crystal	symmetry	theory	mean longitudinal polar phonon [meV]
NaZnAs	P4/nmm	r2SCAN	26